DFT (r2SCAN) predicts that an O atom (bonded to 1 Ga and 3 Zn; to 2 Ga and 3 Zn without the defect; 2.43 Å from the defect) at an O vacancy holding two H (charge 0; as two H on metals; the missing O was bonded to 2 Ga and 2 Zn; nearest metals Zn at 1.7 Å, Ga at 2.0 Å, Ga at 2.2 Å, Zn at 2.4 Å and Zn at 3.5 Å) in amorphous ternary oxide containing gallium and zinc in a mole ratio of 2 to 1 (remark: not checked against measurements; a learned potential made the glass; with the core hole its sign may differ) has an O 1s binding energy shift in the initial-state approximation, relative to the O mean in the pristine film of 0.28 eV and an O 1s binding energy shift without final-state effects, relative to the same atom in the absence of the defect of 0.13 eV.
DFT (r2SCAN) predicts that an O atom (bonded to 2 In and 2 Zn; 2.77 Å from the defect) at interstitial H (charge -1; as H on metal; nearest metals Zn at 1.6 Å, Zn at 1.7 Å, Zn at 2.8 Å, Zn at 2.8 Å and Ga at 3.0 Å) in a-InGaZnO (In:Ga:Zn = 2:1:3) (remark: not checked against measurements; a learned potential made the glass; usually not the lowest form at this charge; without the cell's charged background, about 0.2 eV higher per unit of positive charge; with the core hole its sign may differ) has an O 1s binding energy shift in the initial-state approximation, relative to the O mean in the pristine film of -0.18 eV and an O 1s binding energy shift without final-state effects, relative to the same atom in the absence of the defect of -0.03 eV.
DFT (r2SCAN) gives an O atom (bonded to 1 In, 1 Ga and 1 Zn; 3.72 Å from the defect) at an O vacancy holding one H (charge -1; as H on metal; the missing O was bonded to 2 Ga and 1 Zn; nearest metals Ga at 1.5 Å, Ga at 1.5 Å, Zn at 2.1 Å, Zn at 3.5 Å and Zn at 3.6 Å) in a-InGaZnO (In:Ga:Zn = 1:4:1) (remark: not checked against measurements; a learned potential made the glass; metals trap two of the electrons, and in HSE06 such forms are almost never as stable as charge +1; without the cell's charged background, about 0.2 eV higher per unit of positive charge; with the core hole its sign may differ) an O 1s binding energy shift in the initial-state approximation, relative to the O mean in the pristine film of -0.37 eV and an O 1s binding energy shift without final-state effects, relative to the same atom in the absence of the defect of 0.06 eV.
DFT (r2SCAN) gives an O atom (bonded to 3 In; 3.74 Å from the defect) at interstitial H (charge +1; as a hydroxyl; nearest metals Zn at 2.3 Å, Ga at 2.4 Å, In at 2.6 Å, Ga at 3.0 Å and In at 3.0 Å) in amorphous In-Ga-Zn oxide (In:Ga:Zn = 3:2:1) (remark: not checked against measurements; a learned potential made the glass; without the cell's charged background, about 0.2 eV higher per unit of positive charge; with the core hole its sign may differ) an O 1s binding energy shift in the initial-state approximation, relative to the O mean in the pristine film of -0.66 eV and an O 1s binding energy shift without final-state effects, relative to the same atom in the absence of the defect of -0.05 eV.